DFT results

r2SCAN-L run on ScSeS(110) surface (P-1), 11.5 Å slab finished: ionization potential = 5.99 eV
r2SCAN+SOC run on AgInBi (Immm), (100) surface, 8.3 Å film finished: theoretical band gap Eg = 0.00 eV
HSE run on Li4ZnN2 (R-3m), (11-20) surface, 3.6 Å film finished: electron affinity = 1.87 eV
HSE run on Na2AcSbTe4 (P2/m) finished: theoretical largest gap near EF = 1.255 eV, theoretical highest occupied to lowest unoccupied eigenvalue gap = 1.255 eV
GAM run on YHfZn2 (P4/mmm), cadmium-for-zinc substitution (CdZn), 1 of 16 replaced finished: D(E) averaged from about 0.4 eV below to about 0.4 eV above EF = 0.692 states/eV per atom
r²SCAN run on Ti2Ru3IrAl2 (P4/mmm), cobalt-for-ruthenium substitution (CoRu) (next to 4 Al and 4 Ti), 1 of 12 replaced finished: ΔE_sub = 0.67 eV
LDA run on CaCu2As2 (Cmme), Co substituting for Cu (5-fold site), 1 in 12 finished: D(E) averaged from about 0.4 eV below to about 0.4 eV above EF = 0.328 states/eV per atom
HSE run on Mg2AuSn(110) surface (P4/mmm), 9.2 Å slab finished: E_vac − EF = 3.72 eV
r2SCAN+SOC run on NbW2Mo(110) surface (F-43m), 4.5 Å slab finished: E_vac − EF = 4.40 eV
HSE run on Ca4Mg2CoRh3 (C2) finished: D(E) averaged from about 0.4 eV below to about 0.4 eV above EF = 0.356 states/eV per atom, spin polarization around the Fermi energy = -2.01 %, largest local spin magnetic moment μ_spin = 2.019 μB
r²SCAN run on NaGdSe2 (R-3m), (11-20) surface, 8.3 Å film finished: magnetization M = 1.75 μ_B/atom
GGA-PBEsol run on CaY3(11-20) surface (P-6m2), 7.2 Å slab finished: E_vac − EF = 2.87 eV
PBEsol+D3(BJ) run on Ba2ZnNAs (P21/m), (010) surface, 8.3 Å film finished: ionization potential = 2.33 eV
HSE run on PtNiCu2 (I4/mmm), Zn substituting for Ni, 1 in 8 finished: D(E) averaged from about 0.4 eV below to about 0.4 eV above EF = 0.458 states/eV per atom
r²SCAN run on CaMg2P2O8(10-11) surface (P-3), 3.8 Å slab finished: ionization potential = 7.50 eV
TM run on Zr2S3 (C2/m), neutral S vacancy (site 2 of 2), 30-atom cell, S-rich (remark: doubtful: it includes the strain energy of another functional's geometry) finished: formation energy E_f = 3.85 eV
GGA-PBEsol run on CaWO4 (P2/c) finished: theoretical direct band gap = 3.630 eV
vdW-DF2 run on RuPtNi3Al5 (P4mm) finished: D(E) averaged from about 0.2 eV below to about 0.2 eV above EF = 0.398 states/eV per atom
PBEsol+D3(BJ) run on Sr2MgS3 (P-3m1) (remark: doubtful: it includes the strain energy of another functional's geometry) finished: ΔEf = -2.06 eV/atom
PBEsol+DMFT run on FeCo2Al8 (Immm), (001) surface, 10.6 Å film (remark: not the ground state) finished: largest persistent d-electron local moment in the paramagnet = 0.392 μB, largest instantaneous d-shell magnetic moment = 1.748 μB, QP mass enhancement = 1.347
GGA-PBEsol run on Nb2CuAl3 (P63/mmc) finished: V/N = 14.9 Å3/atom
SevenNet-0 (machine-learned potential) run on TiPtAu7 (Imm2) (remark: doubtful: it relaxed to a cell whose proportions differ from the given one's by over 8%) finished: VRH shear modulus G = 15.84 GPa, Young's modulus (Voigt–Reuss–Hill average) = 45.83 GPa, highest Gamma-point phonon wavenumber of the calculated cell = 140.6 cm⁻¹, mixing enthalpy with respect to I4/mmm TiPt8 and I4/mmm TiAu8 = -1.595 meV atom⁻¹, Poisson's ratio from the Hill-averaged bulk and shear moduli = 0.447, longitudinal sound velocity vl (polycrystalline) = 3.104 km/s
r²SCAN run on ScTe3, sheet finished: E_vac − EF = 4.70 eV
SevenNet-l3i5 (machine-learned potential) run on NbCo4Au (F-43m), neutral antisite niobium on the gold sublattice (NbAu), 24-atom simulation cell, with respect to the elemental phases finished: formation energy E_f = -0.64 eV